compound & symmetry & case & method & computed bandgap [eV] \\
\hline
VMo2CrO6 & R3 & at 6 GPa & HSE12s & 0.00 \\
full-Heusler AlFe2Nb & - & under biaxial strain of +2% in the (110) plane & HSE06 hybrid DFT & 0.87 \\